{"compound": "NiCuBe2", "space_group": "Fm-3m", "method": "r2SCAN+rVV10", "formation enthalpy [eV atom⁻¹]": -0.26}
{"compound": "orthorhombic Ta₃Re", "space_group": "Immm", "method": "DFT-r2SCAN", "formation enthalpy [eV atom⁻¹]": -0.29}
{"compound": "ReRuOs", "space_group": "Cmcm", "method": "DFT-r2SCAN", "formation enthalpy [eV atom⁻¹]": -0.10}
{"compound": "Sc2NH2", "space_group": "P-3m1", "method": "DFT-r2SCAN", "formation enthalpy [eV atom⁻¹]": -1.32}
{"compound": "In4SbP3", "space_group": "P-4m2", "method": "r2SCAN+rVV10", "formation enthalpy [eV atom⁻¹]": -0.28}
{"compound": "cubic MgRhIn₂", "space_group": "Fm3̄m", "method": "DFT-r2SCAN", "formation enthalpy [eV atom⁻¹]": -0.25}
{"compound": "orthorhombic Sr₃CaCo₄N₄", "space_group": "Pmmm", "method": "DFT-r2SCAN", "formation enthalpy [eV atom⁻¹]": -0.61}
{"compound": "trigonal WSeS", "space_group": "P3̄m1", "method": "HSE06+D3", "formation enthalpy [eV atom⁻¹]": -0.76}
{"compound": "hexagonal Li₂Pd", "space_group": "P6/mmm", "method": "DFT-r2SCAN", "formation enthalpy [eV atom⁻¹]": -0.34}
{"compound": "orthorhombic Mg₂Rh₂B", "space_group": "Immm", "method": "DFT-r2SCAN", "formation enthalpy [eV atom⁻¹]": -0.58}
{"compound": "monoclinic Ba₂GeO₄", "space_group": "P2₁/c", "method": "DFT-r2SCAN", "formation enthalpy [eV atom⁻¹]": -2.72}
{"compound": "monoclinic VOF₄", "space_group": "P2₁/m", "method": "r2SCAN+U+rVV10", "formation enthalpy [eV atom⁻¹]": -2.44}